Within r2SCAN meta-GGA, an O atom (neighbours In at 2.12 Å (which has 4 O), In at 2.18 Å (5 O), In at 2.27 Å (5 O); 2.49 Å from the defect) with the most spin in its sphere at an O vacancy (charge +1; the missing O was bonded to 3 In and 1 Ga; nearest metals In at 1.5 Å, In at 2.1 Å, In at 2.4 Å, Ga at 2.8 Å and In at 3.6 Å) in InGaZnO4 (amorphous, quench rate = 270 K/ps) (remark: a learned potential made the glass; this form is never the stable one in HSE06) is found to have a s-projected atomic spin population (PAW sphere) of 0.011 electrons and a p contribution to the atom's net spin in its projector augmented-wave (PAW) sphere of 0.150 electrons.